We ran HSE06 ΔSCF on r2SCAN+rVV10 geometries on a surface Mg atom (bonded to 5 O, and to F of the adsorbate; 2.2 Å below the adsorbate-free surface's top heavy atom; one of 2 alike) beside reacted hexafluorobutadiene (split into C4F5 (on Mg and O) and F (on Mg)) on clean MgO(100) (adsorbed at an areal density of 0.71/nm²) (remark: its lab check passed, but had no case like this; its calibration, in a metal, may not carry over; other products may be lower) and found that its EB(Mg 2p3/2) (adsorbate-free surface E_vac = 0, calibrated to one experimental line) is 53.56 eV.